Q: What does r2SCAN+rVV10 give for magnesium tin nitride [I4_1/amd]?
A: The compression modulus is 177 GPa.